Computed values

Zr on the Al site at the 180° domain boundary on the (21-30) plane in wurtzite AlN, array of kinks spaced 2.5 cells apart on an IDB*, wall moves as the kinks move, defect of charge +1, wall area 82 Å²/defect | PBEsol on r2SCAN+rVV10 geometries (remark: not checked against measurements; uncorrected for its images' field, which can attract the wall) | binding energy to the wall (positive if they attract) 0.075 eV | size of its energy difference between the two domains 0.000 eV
substitutional ytterbium at the Hf site in the 180° polarization domain wall lying on (010) in Pca2_1 Hf0.5Zr0.5O2, wall: locally Pbca with tetragonal pattern reversed and polar layers in register, cation order: alternating planes along c, charge: -1, defect position: (0, 0, 0) in nonpolar parent cell, wall area per defect: 53 Å² | HSE06 on r2SCAN+rVV10 geometries (remark: not checked against measurements; uncorrected for its images' field, which can attract the wall) | binding energy to the wall (positive if they attract) 0.043 eV | size of its energy difference between the two domains 0.000 eV
Sc in place of Al paired with O in place of N at the 180° domain wall on (21-30) in wurtzite AlN, an IDB* with a kink every 2½ cells, whose step moves those kinks, charge +1, defect at (0.333, 0.667, 0) and (0.333, 0.667, 0.5) of the non-polar parent's cell, one defect per 82 Å² of wall | HSE06 on r2SCAN+rVV10 geometries (remark: not checked against measurements; uncorrected for its images' field, which can attract the wall) | binding energy to the wall (positive if they attract) 0.157 eV | size of its energy difference between the two domains 0.289 eV
180° domain wall on (21-30) in wurtzite-type AlN containing a N vacancy, array of kinks spaced 2.5 cells apart on an IDB*, wall moves as the kinks move, defect of charge +1, wall area 123 Å²/defect | r2SCAN+rVV10 (remark: not checked against measurements; uncorrected for its images' field, which can attract the wall) | binding energy to the wall (positive if they attract) 0.236 eV | size of its energy difference between the two domains 0.000 eV
tetragonal PbTiO3 with Na replacing Pb at a head-to-tail 90° (101) domain wall, net defect charge -1, site x = 0, y = 0, z = 0 in the nonpolar parent's cell, 89 Å² of domain boundary per defect | r2SCAN on r2SCAN+rVV10 geometries (remark: not checked against measurements; the periodic cell distorts the wall's potential step; uncorrected for its images' field, which can attract the wall) | binding energy to the wall (positive if they attract) 0.040 eV | size of its energy difference between the two domains 0.000 eV
Y on the Al site at the 180° domain boundary on the (21-30) plane in wurtzite AlN, array of kinks spaced 2.5 cells apart on an IDB*, wall moves as the kinks move, defect of charge 0, wall area 123 Å²/defect | HSE06 on r2SCAN+rVV10 geometries (remark: not checked against measurements) | binding energy to the wall (positive if they attract) 0.093 eV | size of its energy difference between the two domains 0.000 eV
La in place of Hf at the 180° domain wall on (100) in polar orthorhombic (Pca21) Hf0.5Zr0.5O2, with the tetragonal pattern kept and the polar layers in register, cations ordered in planes that alternate along c, charge -1, defect at (0, 0, 0) of the non-polar parent's cell, one defect per 51 Å² of wall | PBEsol on r2SCAN+rVV10 geometries (remark: not checked against measurements; the fixed cell favours places midway through a step; uncorrected for its images' field, which can attract the wall) | binding energy to the wall (positive if they attract) 0.068 eV
tetragonal PbTiO3 with Nb replacing Ti at a head-to-tail 90° (101) domain wall, net defect charge +1, site x = 0.5, y = 0.5, z = 0.5 in the nonpolar parent's cell, 89 Å² of domain boundary per defect | HSE06 on r2SCAN+rVV10 geometries (remark: not checked against measurements; the periodic cell distorts the wall's potential step; uncorrected for its images' field, which can attract the wall) | binding energy to the wall (positive if they attract) 0.066 eV | size of its energy difference between the two domains 0.003 eV
a vacancy of Pb at the head-to-tail 90° domain wall on (101) in tetragonal PbTiO3, charge -2, defect at (0, 0, 0) of the non-polar parent's cell, one defect per 89 Å² of wall | LDA on r2SCAN+rVV10 geometries (remark: not checked against measurements; the periodic cell distorts the wall's potential step; uncorrected for its images' field, which can attract the wall) | binding energy to the wall (positive if they attract) 0.072 eV | size of its energy difference between the two domains 0.000 eV
Sc on the Ga site at the 180° domain boundary on the (10-10) plane in wurtzite GaN, inversion domain boundary of zigzag IDB* type, charge state 0, wall area per defect 99 Å² | r2SCAN on r2SCAN+rVV10 geometries (remark: not checked against measurements) | binding energy to the wall (positive if they attract) 0.115 eV | size of its energy difference between the two domains 0.000 eV
magnesium–hafnium pair on the aluminum sublattice at the 180-degree (10-10) domain wall in wurtzite-type AlN, zigzag inversion domain boundary IDB*, charge state 0, defect at fractional coordinates (0.333, 0.667, 0) and (-0.333, 0.333, -0.5) of the non-polar parent cell, one defect per 93 Å² of wall | r2SCAN on r2SCAN+rVV10 geometries (remark: not checked against measurements) | binding energy to the wall (positive if they attract) 0.048 eV | size of its energy difference between the two domains 0.071 eV
complex of one Hf-site La dopant and one O vacancy at the (011)-oriented head-to-tail 90° domain wall of polar orthorhombic HfO2 (Pca21), a twin that exchanges b and c, by the operation (a,c,b), charge +1, defect at (0, 0, 0) and (0.25, -0.25, -0.25) of the non-polar parent's cell, 3-fold O site, one defect per 74 Å² of wall | r2SCAN on r2SCAN+rVV10 geometries (remark: not checked against measurements; the periodic cell distorts the wall's potential step; the wall slides freely from some places; uncorrected for its images' field, which can attract the wall) | binding energy to the wall (positive if they attract) 0.639 eV